BiIn2Sm in P4/mmm by r2SCAN meta-GGA → atomic volume 27.2 A^3/atom